Computed values

Q: What does r²SCAN + Landauer transport give for interstitial oxygen at the asymmetric 48.9° Σ51 boundary (1 -4 0)/(-10 -2 7) in body-centred cubic molybdenum (site no. 76 of 121 in order of increasing energy from a machine-learning potential, 0.81 solutes per nm²) (remark: this method missed its lab check on pure metals' clean boundaries; the solute changed the boundary's structure)?
A: The solute-induced increase in specific grain boundary resistance is -0.031 fΩ m², the specific resistance (resistance × area) is 0.988 fΩ m², the mean electron reflection probability for incidence from the (1 -4 0) grain is 55.6 %, the mean electron reflection probability for incidence from the (-10 -2 7) grain is 53.4 % and the Landauer conductance per unit area is 0.5519 ×10¹⁵ S/m².

Task: estimate the LAK + Landauer transport result for Ti at the symmetric (11-24)[1-100] tilt GB in Ru (hcp) (substitutional solute on the Ru site, 3.1 atoms nm⁻²) (remark: the same calculation in r2SCAN missed its lab check on pure metals' clean boundaries; may not be converged).
Answer: solute-induced increase in specific grain boundary resistance -0.039 fΩ m², specific resistance (resistance × area) 0.710 fΩ m², average reflection probability R 55.6 % and Landauer conductance per unit area 0.7840 ×10¹⁵ S/m²

Task: estimate the PBEsol + Landauer transport result for Co solute at the Σ13(431)[-111] symmetric tilt grain boundary of fcc Cu (substitutional solute on the Cu site, 1.02 atoms nm⁻²) (remark: the same calculation in r2SCAN missed its lab check on pure metals' clean boundaries; the functionals differ widely on the added resistance; what a magnetic solute adds depends strongly on the functional; may not be converged).
Answer: solute-induced increase in specific grain boundary resistance 0.109 fΩ m², specific resistance (resistance × area) 0.250 fΩ m², average reflection probability R 22.4 % and Landauer conductance per unit area 0.8983 ×10¹⁵ S/m²

Q: What does r²SCAN + Landauer transport give for Cu-decorated Σ5 (210)[001] symmetric tilt GB in face-centred cubic Rh (substitutional solute on the Rh site, 6.19 atoms nm⁻²) (remark: this method missed its lab check on pure metals' clean boundaries; may not be converged)?
A: The solute-induced increase in specific grain boundary resistance is 0.256 fΩ m², the specific resistance (resistance × area) is 0.565 fΩ m², the average reflection probability R is 57.1 % and the Landauer conductance per unit area is 1.011 ×10¹⁵ S/m².

Task: estimate the PBEsol + Landauer transport result for S substituting for Al at the Σ3 (111)[1-10] symmetric tilt grain boundary in CsCl-type RuAl (solute coverage 1.62 atoms/nm²) (remark: the same calculation in r2SCAN missed its lab check on pure metals' clean boundaries; may not be converged).
Answer: solute-induced increase in specific grain boundary resistance -0.13 fΩ m², specific resistance (resistance × area) 1.37 fΩ m², average reflection probability R 65.4 % and Landauer conductance per unit area 0.4784 ×10¹⁵ S/m²

Task: estimate the r²SCAN + Landauer transport result for Mn substituting for Ni at the Σ3 (111)[1-10] symmetric tilt grain boundary in CsCl-type NiAl (solute coverage 3.52 atoms/nm²) (remark: this method missed its lab check on pure metals' clean boundaries; what a magnetic solute adds depends strongly on the functional; may not be converged).
Answer: solute-induced increase in specific grain boundary resistance 0.361 fΩ m², specific resistance (resistance × area) 1.06 fΩ m², average reflection probability R 53.4 % and Landauer conductance per unit area 0.5035 ×10¹⁵ S/m²